Computed values

| compound | space group | case | method | remark | work function Φ [eV] |
|---|---|---|---|---|---|
| Cu2SnCl6 | - | neutral Cu vacancy in a sheet, 36-atom cell | DFT (LDA) | doubtful | 6.6 |
| Pd₄Ge | Cmmm | (100) surface plane, 4.0 Å thick layer | DFT-r2SCAN | - | 4.8 |